{"formula": "OH-terminated SiO₂(101) (α-cristobalite, single silanols, 4.9 OH nm⁻²)", "case": "etch step (*O)SiF2(CH3) + HF(g) → *OH + SiF3(CH3)(g) (HF breaking the last Si-O back bond), A_cell = 1.63 nm²", "xc": "r2SCAN+rVV10", "computed pre-reaction bandgap of the thin slab with surface states [eV]": 6.71, "computed energy gap Eg of the thin slab with its surface states at the transition state [eV]": 6.67, "computed thin-slab band gap including surface states after the reaction step and removal of any gaseous product [eV]": 6.71}
{"formula": "Br-Si(100) surface (2×1, 1 Br on each dimer atom)", "case": "etch step (*Si)SiBr3 + HF(g) → *SiH + SiBr3F(g) (HF breaking the last Si-Si back bond; once the site has reacted with 2 Br2), A_cell = 1.18 nm²", "xc": "HSE06-D3(BJ)//r2SCAN+rVV10", "remark": "includes the strain of a crowded layer; its k-points omit Γ, so the gap may be too wide", "computed pre-reaction bandgap of the thin slab with surface states [eV]": 2.05, "highest occupied orbital energy of the initial slab on the absolute vacuum scale [eV]": -6.45, "E_LUMO − E_vac of the slab before reaction [eV]": -4.41}
{"formula": "Si₃N₄ (amorphous, surface NH₂: 4.3 nm⁻², surface NH: 4.3 nm⁻²)", "case": "etch step (*N)SiF3 + HF(g) + H2O(g) → *NH + H2O(g) + SiF4(g) (HF breaking the last Si-N back bond, with H2O as the proton's relay; once the site has reacted with 2 HF), Si site with initial Si-F bond lengths of 1.58, 1.58 and 1.58 Å and Si-N of 1.67 Å, cleavage of the 1.67 Å bond, 1.16 nm² surface cell", "xc": "r2SCAN+rVV10", "remark": "one patch of a glass that a learned potential made; one site of one small amorphous model; the surface is metastable, as it has a lower form", "computed pre-reaction bandgap of the thin slab with surface states [eV]": 3.96}